DFT results

Compound & Symmetry & Method & Remark & Largest atomic magnetic moment [μ_B] & Magnetization [T] & abs(P(E_F)) [%] & Lowest energy among non-FM spin configurations, referenced to FM [meV per magnetic atom] \\
\hline
NbSi₃₁ & I-43m & r2SCAN & the magnetic order is undecided & 0.51 & 0.02 & 100 & 2 \\